Calculated properties

Q: What does optB86b-vdW give for a bilayer of α-In2Se3-type In2S3 (fourfold side up) on α-In2Se3-type In2S3 (fourfold side down) midway between AbBcA BaCcB and AbBcA CbAaC stacking (under +4% biaxial strain, stacking listed bottom to top, anions in uppercase) (remark: not checked against measurements)?
A: The total energy minus that of the AbBcA BaCcB-stacked structure is 31.14 meV per unit cell and the spacing of the atomic planes bounding the van der Waals gap is 2.951 Å.